Calculated properties

| Compound | Symmetry | Case | Theory | Electronic density of states near the Fermi level (within about 0.2 eV) [states/eV per atom] | Spin polarization around the Fermi energy [%] | Largest local magnetic moment (spin contribution) [Bohr magnetons] |
|---|---|---|---|---|---|---|
| Fe2RuPt | P4/mmm | at 2 GPa | DFT-PBEsol | 1.434 | -33.62 | 2.428 |